Calculated properties

Sc4Rh3Sn [Amm2] | r²SCAN | average volume per atom 18.5 A^3/atom
tetragonal BiO4P [I41/a] | r²SCAN | formation energy from the elements -2.04 eV atom⁻¹ [measured: BiO4P (monoclinic, P21/c): formation enthalpy = -1173 kJ/mol]
rhombohedral Pt2Sr3(10-10) surface [R-3] | r2SCAN+rVV10 | E_surf 0.78 J m⁻²
monoclinic CuNi2Ta [C2/m] | r²SCAN | formation energy from the elements -0.22 eV atom⁻¹
trigonal Ca2La2Mn2O9 [P321] | HSE06 | formation energy from the elements -2.72 eV atom⁻¹
trigonal AsGaO6Si [P312] | r²SCAN | bulk modulus B_0 234 GPa
monoclinic Hf29MnN40 [C2/m], neutral V(N) | r²SCAN | M_tot(with vacancy) − M_tot(pristine) 1 μ_B
rhombohedral Al2As2Ni15Zn12 [R-3m] | r²SCAN (remark: the magnetic order is undecided) | magnetization M 0.06 Bohr magnetons per atom
triclinic BBi4FGe5O17 [P1] | r2SCANh | magnetization M 0.00 Bohr magnetons per atom
wurtzite-derived N4WZn3(010) surface | r²SCAN | E_ad (intact H2, r2SCAN) -0.11 eV
cubic BaCd26OS26 [Fm-3m] | r2SCANh | calculated band-gap energy 1.59 eV
LuBi2InS6 [Pmn21] | the study of doping limits (r2SCAN+rVV10, against HSE06's band edges) | n-type pinning energy below the CBM 0.03 eV
triclinic La5NSe4 [P-1], NSP calculation | r²SCAN | volumetric mass density 6.45 g/cm³ | cohesive energy E_c 5.53 eV atom⁻¹ | Fermi-level density of states 0.515 per eV per atom
NaCuTa2N4 [P-3m1] | r2SCANh | calculated direct band gap 1.99 eV | calculated E_g^SOC 1.72 eV | volumetric mass density 8.66 g/cm³ | energy above the convex hull of competing phases 68 meV/atom
Nd2MgGeO6 [P21/c] | r²SCAN | bulk modulus B_0 164 GPa
rhombohedral B2CaGeO6 [R-3c] | r²SCAN | bulk modulus B_0 143 GPa